First-principles data

3C-SiC (F-43m) with Pb on 3.12% of the C sites (1.5×10²¹ cm⁻³), periodic array of neutral dopants, at the undoped r2SCAN lattice, no spin-orbit coupling | TASK on r2SCAN geometries (remark: not checked against measurements) | calculated intrinsic band gap of the host material 1.990 eV | calculated HOMO–LUMO gap of the doped supercell over the sampled k-points 0.192 eV
AlN (P63mc) with O on 2.78% of the N sites (1.3×10²¹ cm⁻³), periodic array of neutral dopants, at the undoped r2SCAN lattice, no spin-orbit coupling | DFT (r2SCAN) (remark: not checked against measurements) | calculated intrinsic band gap of the host material 4.882 eV
In2O3 (Ia-3) with Bi on 6.25% of the In sites (1.9×10²¹ cm⁻³), periodic array of neutral dopants, site beside 6 O, at the undoped r2SCAN lattice, site symmetry -3, no spin-orbit coupling | LAK on r2SCAN geometries (remark: not checked against measurements) | calculated intrinsic band gap of the host material 1.915 eV
InAlP2 (P-4m2) with C on 12.5% of the Al sites (1.4×10²¹ cm⁻³), ordered alloy, periodic array of neutral dopants, at the undoped r2SCAN lattice, site symmetry m, no spin-orbit coupling | HSE06 on r2SCAN geometries (remark: not checked against measurements) | calculated intrinsic band gap of the host material 2.265 eV
rutile-phase GeO2 (space group P42/mnm) with 2.08% of the Ge atoms replaced by Mo (7.5×10²⁰ cm⁻³), periodic neutral impurities, r2SCAN lattice of the undoped host, spin-orbit coupling neglected | LAK on r2SCAN geometries (remark: not checked against measurements) | calculated intrinsic band gap of the host material 2.869 eV
BP (F-43m) at 3.12% Cd occupancy of the B site (1.3×10²¹ Cd atoms per cm³), periodic neutral impurities, r2SCAN lattice of the undoped host, spin-orbit coupling neglected | HSE06 on r2SCAN geometries (remark: not checked against measurements) | calculated intrinsic band gap of the host material 1.961 eV
rutile-phase GeO2 (space group P42/mnm) with 2.08% of the Ge atoms replaced by Sb (7.5×10²⁰ cm⁻³), periodic neutral impurities, r2SCAN lattice of the undoped host, spin-orbit coupling neglected | DFT (r2SCAN) (remark: not checked against measurements) | calculated intrinsic band gap of the host material 2.453 eV
4H-SiC (P63mc) doped with 7.6×10²⁰ cm⁻³ Pb (1.56% of the C sublattice), uncharged dopants in a regular array, each on a hexagonal site next to 4 silicon atoms, r2SCAN lattice as before doping, 3m symmetry at the dopant, SOC ignored | HSE06 on r2SCAN geometries (remark: not checked against measurements) | calculated intrinsic band gap of the host material 3.136 eV
P4̅m2 InAlP2 with Ge at 6.8×10²⁰ cm⁻³ on 3.12% of P sites, chemically ordered alloy, periodic neutral impurities, r2SCAN lattice of the undoped host, spin-orbit coupling neglected | LAK on r2SCAN geometries (remark: not checked against measurements) | calculated intrinsic band gap of the host material 2.325 eV
α-Ga2O3 (R-3c) with Zr/(Zr+Ga) = 3.12% (1.3×10²¹ cm⁻³), periodic neutral impurities, r2SCAN lattice of the undoped host, spin-orbit coupling neglected | DFT (r2SCAN) (remark: not checked against measurements) | calculated intrinsic band gap of the host material 3.513 eV
BAs (F-43m) at 6.25% Cd occupancy of the B site (2.3×10²¹ Cd atoms per cm³), periodic neutral impurities, r2SCAN lattice of the undoped host, spin-orbit coupling neglected | HSE06 on r2SCAN geometries (remark: not checked against measurements) | calculated intrinsic band gap of the host material 1.820 eV
heavily doped AlSb (F-43m) with 3.12% substitution of Al by Si ([Si] = 5.4×10²⁰ cm⁻³), periodic doping, neutral charge state, lattice vectors held at pristine r2SCAN+rVV10 values, SOC off | HSE06 on r2SCAN geometries (remark: not checked against measurements) | calculated intrinsic band gap of the host material 1.739 eV
diamond (Fd-3m) with In on 1.56% of the C sites (2.8×10²¹ cm⁻³), periodic array of neutral dopants, at the undoped r2SCAN lattice, no spin-orbit coupling | HSE06 on r2SCAN geometries (remark: not checked against measurements) | calculated intrinsic band gap of the host material 5.295 eV
heavily doped InP (F-43m) with 3.12% substitution of In by Ga ([Ga] = 6.1×10²⁰ cm⁻³), periodic doping, neutral charge state, lattice vectors held at pristine r2SCAN+rVV10 values, SOC off | TASK on r2SCAN geometries (remark: not checked against measurements) | calculated intrinsic band gap of the host material 1.835 eV | calculated HOMO–LUMO gap of the doped supercell over the sampled k-points 1.804 eV
BP (F-43m) at 6.25% Mg occupancy of the B site (2.7×10²¹ Mg atoms per cm³), periodic neutral impurities, r2SCAN lattice of the undoped host, spin-orbit coupling neglected | HSE06 on r2SCAN geometries (remark: not checked against measurements) | calculated intrinsic band gap of the host material 1.962 eV
R-3c α-Ga2O3 with 1.04% Cl_O (Cl concentration 6.5×10²⁰ cm⁻³), periodic neutral impurities, r2SCAN lattice of the undoped host, spin-orbit coupling neglected | LAK on r2SCAN geometries (remark: not checked against measurements) | calculated intrinsic band gap of the host material 3.834 eV
crystalline InGaZnO4 (R3m) containing 7.7×10²⁰ cm⁻³ of substitutional Lu on 6.25% of the Ga positions, crystalline, separate Ga and Zn layers, periodic dopants (q = 0), undoped r2SCAN cell, w/o SOC | LAK on r2SCAN geometries (remark: not checked against measurements) | calculated intrinsic band gap of the host material 1.978 eV | calculated HOMO–LUMO gap of the doped supercell over the sampled k-points 2.038 eV
AlP (F-43m) with Si on 6.25% of the P sites (1.5×10²¹ cm⁻³), periodic array of neutral dopants, at the undoped r2SCAN lattice, no spin-orbit coupling | HSE06 on r2SCAN geometries (remark: not checked against measurements) | calculated intrinsic band gap of the host material 2.284 eV
heavily doped AlP (F-43m) with 3.12% substitution of P by O ([O] = 7.6×10²⁰ cm⁻³), ordered neutral dopants, r2SCAN lattice parameters of the pristine host, site symmetry 3m, spin-orbit coupling neglected | HSE06 on r2SCAN geometries (remark: not checked against measurements) | calculated intrinsic band gap of the host material 2.285 eV
2H-MoTe2 (P63/mmc) with Tc on 4.17% of the Mo sites (5.4×10²⁰ cm⁻³), bulk layered crystal, periodic array of neutral dopants, at the undoped r2SCAN+rVV10 lattice, site symmetry mm2, no spin-orbit coupling | r2SCAN on r2SCAN+rVV10 geometries (remark: not checked against measurements) | calculated intrinsic band gap of the host material 0.878 eV